Computed values

Task: estimate the r2SCAN+rVV10 result for a neutral Al atom on Si's site in bare Si(001)(2×1) in a four-dimer periodic model (1.18 nm² cell) (remark: this method missed its lab check; may include the trapping of the dopant's carrier).
Answer: segregation energy from the ninth to the sixth atomic layer, negative if favourable 0.00 eV

Q: What does r2SCAN-D4//ωB97X-D3(BJ) give for gaseous TiF4(C2H4) (name: (ethylene)tetrafluorotitanium) (remark: not checked against measurements)?
A: The ionization energy without geometry relaxation is 10.97 eV, the adiabatic ionization energy (AIE) with the cation as a loose complex of fragments is 9.94 eV, the vertical EA is 0.43 eV, the AEA (anion consists of loosely bound fragments) is 1.14 eV and the vertical detachment energy of the anion (weakly bound fragments) is 2.18 eV.

Task: estimate the r²SCAN result for an O atom (bonded to 3 In and 1 Zn; 3.48 Å from the defect) at interstitial H (charge +1; as a hydroxyl; nearest metals Zn at 2.4 Å, Zn at 2.5 Å, In at 2.6 Å, Zn at 2.7 Å and Zn at 3.0 Å) in amorphous In-Ga-Zn oxide (In:Ga:Zn = 1:3:2) (remark: not checked against measurements; a learned potential made the glass; without the cell's charged background, about 0.2 eV higher per unit of positive charge; with the core hole its sign may differ).
Answer: initial-state O 1s core-level shift (CLS) from the mean O binding energy in the defect-free film -0.40 eV and initial-state oxygen 1s core-electron binding energy minus that of the same atom without the defect 0.25 eV

Q: What does r2SCAN with HSE06 band edges give for vanadium incorporated on the Al sublattice in zinc-blende AlAs (remark: such peaks were too low in GaN; this method missed its lab check on levels)?
A: The luminescence band maximum for radiative capture of a hole by the defect with charge -1 is 1.67 eV.

Task: estimate the HSE06 result for V_O near the a-HfO$_2$/a-InGa$_3$Zn$_2$O$_8$ interface (4.1 Å into the amorphous InGa3Zn2O8 from interface 1, at a site bonded to 1 Ga + 2 In, Fermi level at the VBM of amorphous InGa3Zn2O8, against O2 molecules) (remark: one site in one model; a nearby site is lower; a lower structure may be missing; not checked against measurements).
Answer: formation energy for a defect charge of +2 -2.45 eV

Q: What does rev-vdW-DF2 give for the reaction Ru(CH2CHCHCH2)(PhEt)* → Ru(PhEt)* + CH2CHCHCH2* on Ru(0001) precovered with 7.5 NH per nm² (1.59 nm² cell, PhEt: ethylbenzene) (remark: this method missed its lab check on clean surfaces' barriers; a lower path may have been missed; only an estimate, as no saddle converged)?
A: The energy barrier for the surface reaction from the adsorbed initial state is 1.52 eV and the transition-state energy referenced to the vapour-phase reactant is 0.43 eV.

Q: What does PBEsol ΔSCF on r2SCAN+rVV10 geometries give for a Cl atom (bonded to Mo; one of 2 alike) of intact adsorbed MoO2Cl2 on AlN(0001) with three NH$_2$ and one NH$_3$ per four outermost Al atoms, one on each (coverage 1.00 per nm²) (remark: its lab check passed, but had no case like this; the slab has an unscreened polarization field; the slab's own field lowers the top's lines by roughly 0.55 eV against the substrate's; less sure, as electrons probably drifted into a level that the hole pulls down)?
A: The Cl 2p3/2 core-level binding energy (CLBE, from the surface's pre-adsorption vacuum level, aligned to one measured peak) is 202.88 eV.

Q: What does rev-vdW-DF2//r2SCAN+rVV10 give for the etch step (*O)2(*S)SiF + HCl(g) → (*O)(*S)SiClF + *OH (HCl breaking the Si-O back bond; S in place of one of the site's O neighbours) on hydroxylated α-cristobalite SiO$_2$(101) surface with a single-silanol density of 4.9 OH/nm² (1.63 nm² cell) (remark: not checked against measurements)?
A: The adsorption energy E$_{ads}$ prior to reaction, with negative values for exothermic adsorption is -0.31 eV, the reaction energy referenced to the separated reactants is 0.83 eV and the energy change of reaction from isolated reactants to product, best site found is 0.24 eV.